First-principles data

An ordered monolayer of the thiol C12H23F3S (R-SH → RS* + ½ H2, R = 12,12,12-trifluorododecyl) on bare Co(0001) (3.17 molecules per nm², 1 per cell) was studied in optB88-vdW on rev-vdW-DF2 geometries (remark: not checked against measurements; uncertain by about 0.2 μB), where its spin moment of the ferromagnetic slab after coating minus that before equals -0.8 μB per molecule.